Calculations on beta-pyrochlore CsOs₂O₆ (at 3 GPa) with MACE-MPA-0 (machine-learned potential) yield an average volume per atom of 14.8 Å³ per atom. Calculations on Fe7Co4Ni3 in Pm with PBEsol yield an average volume per atom of 10.8 Å³ per atom.